DFT results

With r2SCAN meta-GGA, we obtain for chlorine replacing oxygen (Cl_O) (4-fold site) in Mg2BiAsO6 (space group Cmcm, no. 63) (1/24 substitution) (remark: doubtful: the moment doesn't fit the electron count, so bands are partly filled on this k-mesh) a theoretical widest band gap in the vicinity of the Fermi level of 3.374 eV and a theoretical HOMO-LUMO energy gap ΔE_HL of 0.000 eV.